DFT results

Within DFT-PBEsol, Zr2PbO3 in P-6m2 (at 9 GPa) is found to have a unit-cell parameter a of 3.071 Å, a cell parameter along the c axis of 9.681 Å, a mass per unit volume of 9.194 g/cm³, a mean nearest-neighbour distance of 2.280 Å, a minimum distance from Pb to its nearest neighbors of 2.800 Å and a distance from lead to the furthest atom in its first coordination sphere of 3.071 Å. Within DFT-PBEsol, MnFeGe in P63/mmc (+0.5% (0001) biaxial strain) is found to have a unit-cell parameter a of 4.063 Å, a cell parameter along the c axis of 4.941 Å, a mass per unit volume of 8.625 g/cm³, a mean nearest-neighbour distance of 2.387 Å, a minimum distance from Fe to its nearest neighbors of 2.346 Å and a distance from iron to the furthest atom in its first coordination sphere of 2.651 Å. Experiment gives unstrained MnFeGe (MnGeNi type, hexagonal, P63/mmc) a = 4.104, c = 5.223 Å. Within PBE+D3(BJ), VSn3S6Se2 in P2/m (-0.8% biaxial strain in the (001) plane) is found to have a unit-cell parameter a of 6.342 Å, a unit-cell edge length b of 3.552 Å, a cell parameter along the c axis of 11.64 Å, a mass per unit volume of 4.798 g/cm³, a mean nearest-neighbour distance of 2.516 Å and a minimum distance from V to its nearest neighbors of 2.417 Å. CdMnTa2O7 in Ima2 was studied in PBE+U, where its unit-cell parameter a equals 7.408 Å, its unit-cell edge length b equals 10.45 Å and its cell parameter along the c axis equals 7.409 Å.